With DFT (PBE), we obtain for B_C in AlNb2C MAX phase (with 12.5% boron) a lattice constant a of 3.123 Å, a lattice constant c of 13.96 Å, a mean distance from the doped site to its 6 nearest neighbours of 2.217 Å and a change in volume per atom of 0.552 %. With MACE-MPA-0 (machine-learned potential), we obtain for CrNaSe2 (R-3m, rhombohedral) a formation energy of -0.81 eV/atom. With DFT (LDA), we obtain for AgCuMg (Imma, orthorhombic) a formation energy of -0.11 eV/atom. Calculations on CoFe2Mn (Imma, orthorhombic) with MACE-MPA-0 (machine-learned potential) yield an elastic Debye temperature of 467.1 K.